DFT results

amorphous Al66B23Si11 oxide by DFT-r2SCAN (remark: a learned potential made the glass) => static dielectric constant 6.783
Ti0.92Hf0.08Ox glass by DFT-r2SCAN (remark: a learned potential made the glass) => static dielectric constant 30.239
boron aluminum oxynitride glass (Al/(B+Al) = 0.32, N/(N+O) = 0.38) by DFT-r2SCAN (remark: a learned potential made the glass) => static dielectric constant 6.116
Hf0.78Sc0.14Ta0.08O1.97 glass by DFT-r2SCAN (remark: a learned potential made the glass) => static dielectric constant 21.321